DFT results

At the HSE06 on r2SCAN geometries level, an In atom (neighbours O at 2.12, 2.16, 2.17, 2.25, 2.38 and 2.39 Å; nearest metal Zn at 3.20 Å; 4.92 Å from the defect) at an O vacancy (charge +1; the missing O was bonded to 1 Ga and 3 Zn; nearest metals Zn at 1.8 Å, Zn at 1.9 Å, Zn at 2.6 Å, Ga at 3.0 Å and In at 3.4 Å) in non-crystalline InGaZnO4 (remark: not checked against measurements; a learned potential made the glass; this method's Ga and In couplings were 30 to 70% too small in two measured radicals; the isotropic part lacks core polarization; this form is never the stable one in HSE06) shows a ¹¹⁵In Fermi contact hyperfine coupling of 53.4 MHz, a smallest-magnitude principal value of the ¹¹⁵In hyperfine tensor of 52.9 MHz, a ¹¹⁵In A-tensor principal value (middle by absolute value) of 53.0 MHz and an A_max(¹¹⁵In) (hyperfine principal value of largest magnitude) of 54.4 MHz.